| formula | symmetry | system | method | result |
|---|---|---|---|---|
| Ba9Sn5Br16 | R-3m | wavelength: 555, thickness: 200 | r2SCAN | b* color value (+ yellow, − blue) 19; CIELAB chroma C*ab 19; solar absorptance of a flat surface 66 %; visible light transmittance of a film 200 nm thick 3 %; photon-energy span of the hyperbolic band 0.37 eV; reflectance difference between polarizations at 555 nm 3 points |
| Ho₅In₃Al | P6₃/mcm | wavelength: 633, thickness: 10 | PBEsol | b* color value (+ yellow, − blue) 12; CIELAB chroma C*ab 13; solar absorptance of a flat surface 41 %; visible light transmittance of a film 10 nm thick 39 %; photon-energy span of the hyperbolic band 0.00 eV; reflectance difference between polarizations at 633 nm 12 points |
| Al₂₀Si₄P₁₅ | Pmma | wavelength: 555, thickness: 200 | PBEsol | b* color value (+ yellow, − blue) -1; CIELAB chroma C*ab 2; solar absorptance of a flat surface 67 %; visible light transmittance of a film 200 nm thick 2 %; photon-energy span of the hyperbolic band 0.32 eV; reflectance difference between polarizations at 555 nm 13 points |
| Cs4Cu10Au5 | P4/n | wavelength: 633, thickness: 10 | r2SCAN | b* color value (+ yellow, − blue) 9; CIELAB chroma C*ab 12; solar absorptance of a flat surface 53 %; visible light transmittance of a film 10 nm thick 59 %; photon-energy span of the hyperbolic band 0.76 eV; reflectance difference between polarizations at 633 nm 50 points |
| Cu₆Ge₁₉O₃₂ | P2/m | wavelength: 555, thickness: 200 | r2SCAN | b* color value (+ yellow, − blue) 20; CIELAB chroma C*ab 20; solar absorptance of a flat surface 60 %; visible light transmittance of a film 200 nm thick 0.00 %; photon-energy span of the hyperbolic band 0.22 eV; reflectance difference between polarizations at 555 nm 6 points |
| Li2PtIn | F-43m | wavelength: 633, thickness: 10 | PBEsol | b* color value (+ yellow, − blue) 20; CIELAB chroma C*ab 20; solar absorptance of a flat surface 23 %; visible light transmittance of a film 10 nm thick 52 %; photon-energy span of the hyperbolic band 0.00 eV; reflectance difference between polarizations at 633 nm 0 points |